Ce2HfN2S2 (space group I4/mmm) by PBEsol (remark: doubtful) => density of electronic states g(E) within roughly 0.2 eV on either side of the Fermi level 1.913 states/eV per atom
Co3Ta (space group P6_3/mmc) by LDA => density of electronic states g(E) within roughly 0.2 eV on either side of the Fermi level 0.967 states/eV per atom
TaW7 (space group P4/mmm), ε_biax = +2% in the (100) plane, all other strains zero by PBEsol => density of electronic states g(E) within roughly 0.2 eV on either side of the Fermi level 0.374 states/eV per atom, elastic strain energy 26.60 meV atom⁻¹, mean in-plane stress σ∥ (positive = tensile) 12.96 GPa
ScPt5Sb (space group P4/mmm), +3.6% uniaxial strain along [100], other dimensions held by LAK => density of electronic states g(E) within roughly 0.2 eV on either side of the Fermi level 0.166 states/eV per atom
Cr2B3 (space group Cmcm) by BEEF-vdW => density of electronic states g(E) within roughly 0.2 eV on either side of the Fermi level 0.670 states/eV per atom
PbPd7 (space group Fm-3m), at a pressure of 2 GPa by r²SCAN => density of electronic states g(E) within roughly 0.2 eV on either side of the Fermi level 1.165 states/eV per atom
S2TaTe2Ti (space group P3m1) by LDA => density of electronic states g(E) within roughly 0.2 eV on either side of the Fermi level 0.615 states/eV per atom
CdTe (space group Pm-3m) by LDA => density of electronic states g(E) within roughly 0.2 eV on either side of the Fermi level 0.785 states/eV per atom, ⟨vF⟩ 7.230 10⁵ m/s